SiH<sub>2</sub>I(ads) → SiH<sub>2</sub>(ads) + I(ads) on the Mo(110) surface; optB88-vdW//rev-vdW-DF2 (remark: the same calculation in rev-vdW-DF2 missed its lab check; the saddle is mainly another motion than the bond's breaking); activation energy from the adsorbed reactant: 0.33 eV
a-Al<sub>2</sub>O<sub>3</sub>/a-InGaZn<sub>4</sub>O<sub>7</sub> interface with a nearby oxygen vacancy, d = 3.0 Å from interface 1 into a-Al<sub>2</sub>O<sub>3</sub>, local coordination 3 × Al, E<sub>F</sub> = E<sub>V</sub> (a-InGaZn<sub>4</sub>O<sub>7</sub>), μ ref. O<sub>2</sub> molecule; HISS (remark: one site in one model; not checked against measurements); ΔH<sub>f</sub> (q = 0): 7.24 eV